r2SCAN+rVV10 gives Bi3K3NpS8 (space group R-3m) a hole mass (in the ab plane) of 1.5 m_e. r2SCAN+rVV10 gives Cs3Na2CuAs2 (space group P63/mmc) a hole mass (in the ab plane) of 4.8 m_e and a hole mass (along c) of 1.0 m_e. r2SCAN+rVV10 gives Ba4SrTe5 (space group R-3m) a hole mass (in the ab plane) of 0.70 m_e and a hole mass (along c) of 0.80 m_e. r2SCAN+U gives MnInO3 (space group P63/mmc) a hole mass (in the ab plane) of 0.69 m_e.